β-Ga2O3 (No. 12), substitutional lithium on the gallium site adjacent to substitutional nitrogen on the oxygen site, charge 0, spin 1/2, on the O site with 3 Ga at a mean 1.91 Å and the Ga site with 6 O at a mean 2.00 Å, about C1 symmetry, nucleus: Li with 5 O at 1.94 to 2.22 Å, part of the defect, 2.98 Å from the atom with the most spin by r2SCAN on HSE06 geometries → ⁷Li Fermi contact coupling A_iso -0.34 MHz, axial component b of the ⁷Li hyperfine tensor (A∥ = A_iso + 2b) 1.07 MHz, C_Q(⁷Li) -0.16 MHz, N↑ − N↓ in the atom's Voronoi cell 0.004 electrons
wurtzite AlN, substitutional lithium on the aluminum site adjacent to a nitrogen monovacancy, charge +2, spin 1/2, about Cs symmetry, nucleus: Li with 3 N at 1.86 to 2.20 Å, part of the defect, 2.2 Å from the atom with the most spin by r2SCAN on HSE06 geometries → ⁷Li Fermi contact coupling A_iso -14.5 MHz, axial component b of the ⁷Li hyperfine tensor (A∥ = A_iso + 2b) 3.08 MHz, C_Q(⁷Li) 0.51 MHz, N↑ − N↓ in the atom's Voronoi cell 0.028 electrons
monoclinic InGaZnO4 (No. 10), substitutional lithium on the zinc site adjacent to substitutional lithium on the zinc site, Ga and Zn ordered in rows, charge -1, spin 1/2, about Cs symmetry, nucleus: Li with 4 O at 1.95 to 2.01 Å, part of the defect, 2.01 Å from the atom with the most spin, mean of 2 alike by HSE → ⁷Li Fermi contact coupling A_iso -3.13 MHz, axial component b of the ⁷Li hyperfine tensor (A∥ = A_iso + 2b) 2.71 MHz, C_Q(⁷Li) -0.10 MHz, N↑ − N↓ in the atom's Voronoi cell -0.005 electrons, p-projected spin magnetization within the atom's PAW sphere -0.001 electrons